First-principles data

| Formula | Space group | Case | Functional | Remark | γ_surf [J/m^2] |
|---|---|---|---|---|---|
| ScTi2Ga4 | I4/mmm, #139 | (101) slab, 4.2 Å film | PBEsol | - | 1.65 |
| HfNb2VC4 | I4/mmm, #139 | (100) slab, 4.4 Å film | r2SCAN+SOC | doubtful: it includes the strain energy of another functional's geometry | 1.64 |
| AuSbS2 | P-1 | (010) surface, 11.6 Å film | r2SCAN+SOC | doubtful: it includes the strain energy of another functional's geometry | 0.33 |
| BaSrPdAl | R3m | (11-20) surface, 8.8 Å film | HSE03 | doubtful: it includes the strain energy of another functional's geometry | 0.53 |
| Sn2Ge3S2Se3 | Cm, #8 | (010) slab, 4.0 Å film | TM | doubtful: it includes the strain energy of another functional's geometry | 0.21 |
| Y6GaSn2 | P-62m | (10-10) surface, 21.3 Å film | BEEF-vdW | doubtful: it includes the strain energy of another functional's geometry | 1.06 |
| ZrSSe | Pnma | (010) surface, 3.8 Å film | HSE06 | - | 0.44 |
| SrLa2 | P-3m1, #164 | (10-11) slab, 12.4 Å film | r2SCAN | - | 0.61 |
| Nb2Rh5Pt5 | C2/m, #12 | (100) slab, 10.4 Å film | r2SCAN | - | 2.38 |
| Hf5In | P4/mmm, #123 | (110) slab, 4.4 Å film | PET-OMat-S (machine-learned potential) | - | 1.30 |
| PtSbSe | Pmn2_1, #31 | (100) slab, 10.2 Å film | PBEsol | - | 0.81 |
| MnZn2N3 | Cmc2_1, #36 | (100) slab, 14.1 Å film | r2SCAN+rVV10 | not the ground state; doubtful: it includes the strain energy of another functional's geometry | 1.40 |